According to ωB97X-D3(BJ), gaseous YCp⁺ (doublet, cation of: (cyclopentadienyl)yttrium) has a Hirshfeld charge of the yttrium atom of 0.94 e, a total Hirshfeld charge of the cyclopentadienyl group of 0.05 e, a Hirshfeld ρs(Y) of 0.89 and a Hirshfeld spin on Cp of 0.11.
At the ωB97X-D3(BJ) level, gaseous YCl3⁻ (doublet, anion of: yttrium trichloride) shows a Hirshfeld charge of the yttrium atom of 0.19 e, a per-atom Cl Hirshfeld charge of -0.40 e, a Hirshfeld ρs(Y) of 0.94 and a Hirshfeld spin density on each chlorine atom of 0.02.
At the ωB97X-D3(BJ) level, gaseous YFCl2 (name: dichlorofluoroyttrium) shows a Hirshfeld charge of the yttrium atom of 0.97 e, a Hirshfeld charge of the fluorine atom of -0.35 e and a per-atom Cl Hirshfeld charge of -0.31 e.
According to ωB97X-D3(BJ), gaseous YCl2(SMe)⁺ (doublet, cation of: dichloro(methanethiolato)yttrium) has a Hirshfeld charge of the yttrium atom of 1.00 e, a per-atom Cl Hirshfeld charge of -0.20 e, a Hirshfeld charge on the methanethiolato ligand of 0.40 e, a Hirshfeld ρs(Y) of 0.03, a Hirshfeld spin density on each chlorine atom of 0.01 and a Hirshfeld spin population on the methanethiolato ligand of 0.95.
At the ωB97X-D3(BJ) level, gaseous YCl (name: yttrium monochloride) shows a Hirshfeld charge of the yttrium atom of 0.28 e and a Hirshfeld charge of the chlorine atom of -0.28 e.
At the ωB97X-D3(BJ) level, gaseous YMeCl2⁻ (doublet, anion of: dichloro(methyl)yttrium) shows a Hirshfeld charge of the yttrium atom of 0.19 e, a Hirshfeld charge on the CH₃ ligand of -0.39 e, a per-atom Cl Hirshfeld charge of -0.40 e, a Hirshfeld ρs(Y) of 0.92, an integrated Hirshfeld spin density on the methyl group of 0.04 and a Hirshfeld spin density on each chlorine atom of 0.02.